- orthorhombic samarium fluoride: r²SCAN crystal density 6.71 g/cc, energy relative to competing phases -1061 meV atom⁻¹; vs measured: density 6.643 g/cm³ (orthorhombic YF3 type, X-ray density, X-ray diffraction)
- Lu2Si2O7 (Fd-3m): r²SCAN static ε_r 17.7
- KY2AuO5 (P4/mbm): HSE calculated electronic band gap 3.06 eV
- Ta2WN5 (C2/m): r²SCAN elastic shear modulus 97 GPa, modulus of elasticity 257 GPa
- Sc4Zr11GeS30 (C2/m): r²SCAN calculated smallest direct band-gap energy E_g,dir 0.49 eV
- CsLa3Ir3Si10 (Amm2): r²SCAN magnetization M 0.00 μB/atom
- GeAs2O5 (P21): r²SCAN bulk elastic modulus 13 GPa
- Rb3Pd9Ge4Si2 (Cm): r²SCAN atomic volume 19.1 Å3/atom
- BeSi3O7 (Aem2): derived from the study of a defect (r2SCAN, against HSE06's band edges), and from the study of self-trapping (r2SCAN, with the carrier's self-interaction removed) energy change on substituting a proton for a hole -1.15 eV
- Li2PbCd13Se16 (I-42m), Ag at an interstitial site (Ag(i)): r2SCAN+rVV10 excess volume of the cell with one added Ag atom over the pristine cell 17.3 Å^3, total magnetic moment of the cell with one extra Ag atom relative to the pristine cell 0.89 μB
- Ni2Pd3 (C2/c): r²SCAN crystal density 10.78 g/cc, energy relative to competing phases 47 meV atom⁻¹, cohesion energy 4.29 eV atom⁻¹, DOS at the Fermi level 0.87 per eV per atom
- Pr2IrAg (P21/m): r²SCAN elastic shear modulus 21 GPa, modulus of elasticity 57 GPa
- Co3CuGa4 (Im-3m): r2SCAN+D3 crystal density 9.12 g/cc, DOS at the Fermi level 0.32 per eV per atom
- SrLaAl2O5F (Cmcm): HSE calculated electronic band gap 5.20 eV
- Fe3Pt (P4/mmm): r²SCAN maximum atomic magnetic moment μ_max 3.34 μB, μ_0M 2.04 T, magnitude of the spin polarisation P at the Fermi energy 47 %, ferromagnetic stabilization energy relative to the lowest competing magnetic order 26 meV per magnetic atom; vs measured: Fe3Pt (Cu3Au type, Pm-3m): ordered moment 2.7 μB (for Fe, 4.2 K, atomically ordered), saturation moment per atom 2.24 μB (0 K, ordered state)
- ordered MgIn0.2Al1.8Te4 (110) (I-4): r2SCAN+rVV10 (remark: may be polar) surface energy 0.60 J m⁻²
- YTiNi2 (Amm2), no spin: r²SCAN crystal density 6.31 g/cc, cohesion energy 4.77 eV atom⁻¹, DOS at the Fermi level 1.021 per eV per atom
- RbScO2 (P212121): r²SCAN calculated smallest direct band-gap energy E_g,dir 4.31 eV
- Li2PbHgTe4 (I-42m): r2SCANh magnetization M 0.00 μB/atom
- CeCdZr3N6 (Cmc21): r²SCAN calculated electronic band gap 0.79 eV
- Na3Lu4YAg2O10 (R-3m): r²SCAN atomic volume 14.3 Å3/atom
- NaNi2AlO6 (Cc): r2SCAN+U+rVV10 crystal density 3.92 g/cc, energy relative to competing phases 21 meV atom⁻¹
- CuAl3PN5 (111) (C2221): r2SCAN+rVV10 (remark: may be polar) surface energy 2.68 J m⁻²
- Cs2Ni(CN)4 (I4/mcm): r²SCAN magnetization M 0.00 μB/atom